First-principles data

v2-sregTM gives a Sb_{Ge} center (5-fold site) in Y2Cu4AlGe3 (No. 21) (substituted fraction x = 1/9) a density of states within about 0.4 eV of the Fermi energy of 0.313 states/eV per atom.